Simulation summary

1. WF6 on chlorinated α-Al2O3(0001) whose surface carries 5.1 terminal Cl and 5.1 bridging OH groups per square nanometre, coverage 0.73 per nm², reacted: WF6Cl (with Cl from the surface, on Al): HSE06-D3//r2SCAN+rVV10 (remark: not checked against measurements; other products may be lower) reactive adsorption energy from the gas (negative if exothermic) -0.41 eV
2. EtOH adsorbed on bare amorphous HfO2, coverage 0.84 per nm², reacted: split into C2H5O (on Hf) and H (on O), 1 O-H bond opened: ωB97M-V//r2SCAN+rVV10 (remark: not checked against measurements; one small patch, and a learned potential made the glass; other products may be lower) reactive adsorption energy from the gas (negative if exothermic) -2.11 eV